Simulation summary

PBEsol with a finer k-mesh on r2SCAN+rVV10 geometries gives tetragonal (P4mm) PbTiO<sub>3</sub>(001) sandwiched between short-circuited Pt(001) electrodes (17 cation planes thick, ending in TiO2, fcc Pt strained to fit the film, abrupt single-domain model, with Hf in place of all the outermost cations at its top interface, at the bottom electrode) (remark: the same calculation in r2SCAN+rVV10 missed its lab check; a band edge may be pinned at the Fermi level; includes any change in the interface's bonding) an electron barrier change ΔΦ<sub>n</sub> upon polarization switching (away from the electrode minus toward it) of 0.55 eV.

LDA on r2SCAN+rVV10 geometries predicts that a short-circuited TiN(111)/Al<sub>0.67</sub>Sc<sub>0.33</sub>N(0001)/TiN(111) capacitor with a wurtzite film and Ti-terminated electrodes (8 cation planes thick, ordered alloy with zigzag chains of the rarer cation, rock-salt TiN strained to fit the film, abrupt single-domain model, with 1 N added for each outermost cation at its top interface, at the bottom electrode) (remark: the same calculation in r2SCAN+rVV10 missed its lab check; the electrode is strained by up to 5.6%; an electrode reconstructed; includes any change in the interface's bonding) has an electron barrier change ΔΦ<sub>n</sub> upon polarization switching (away from the electrode minus toward it) of -0.83 eV.

TASK on r2SCAN+rVV10 geometries gives a shorted capacitor of polar (Pca21) Hf0.5Zr0.5O2 (001) between Mo(110) electrodes (8 cation planes thick, ordered alloy, bcc Mo strained to fit the film, abrupt single-domain model, polarization counted from cubic fluorite, with 1/2 O added and 1/2 H added for each outermost cation at its top interface, at the top electrode) (remark: the same calculation in r2SCAN+rVV10 missed its lab check; includes any change in the interface's bonding) an electron barrier change ΔΦ<sub>n</sub> upon polarization switching (away from the electrode minus toward it) of 0.40 eV.